Computed values

Within HSE06 hybrid DFT, monoclinic BBa2GaK2O6 in Cm (remark: doubtful: the cell and its end members may not have kept one structure) is found to have an energy of mixing from KBaBO3 and KBaGaO3 in the C2/m structure of 33.82 meV/atom.